{"compound": "Zr3S3Se2Te", "space_group": "Cm", "system": "-0.75% biaxial strain in the (001) plane", "method": "vdW-DF-cx", "electronic density of states near the Fermi level (within about 0.2 eV) [states/eV per atom]": 0.129}